Q: What does r²SCAN give for a Ga atom (bonded to 4 O; 2.59 Å from the defect) at interstitial H (charge -1; as a hydroxyl; nearest metals Ga at 2.4 Å, Ga at 2.5 Å, Ga at 2.5 Å, Ga at 2.6 Å and Ga at 2.7 Å) in amorphous Ga2O3 (remark: such values missed their lab check; a learned potential made the glass; metals trap two of the electrons, and in HSE06 such forms are almost never as stable as charge +1; includes a lasting rearrangement of the glass)?
A: The quadrupole coupling C_Q of ⁷¹Ga is 19.8 MHz and the field-gradient asymmetry η is 0.32.

Q: What does LAK on r2SCAN geometries give for a Ga atom (bonded to 4 O; 3.76 Å from the defect) at an O vacancy holding one H (charge -1; as H on metal; the missing O was bonded to 2 In and 1 Ga; nearest metals Ga at 1.7 Å, In at 1.9 Å, Ga at 3.3 Å, Zn at 3.6 Å and In at 3.7 Å) in low-density amorphous structure of InGaZnO4 at 4.75 grams per cubic centimetre (remark: such values missed their lab check; a learned potential made the glass; it may ionize in a larger cell; metals trap two of the electrons, and in HSE06 such forms are almost never as stable as charge +1)?
A: The quadrupole coupling C_Q of ⁷¹Ga is -27.5 MHz.